| crystal | space group | case | functional | work function [eV] |
|---|---|---|---|---|
| La$_6$IrCo (10-10) surface | R-3 | 5.9 Å film | vdW-DF-C09 | 1.66 |